{"formula": "rhombohedral GeSb₂Se₄", "sg": "R3̄m", "xc": "LDA", "enthalpy of formation [eV/atom]": -0.23}
{"formula": "SrLa2TiO6", "sg": "C2/m", "xc": "PBEsol", "remark": "without LO-TO splitting", "highest-frequency Γ mode without LO–TO splitting [1/cm]": 667}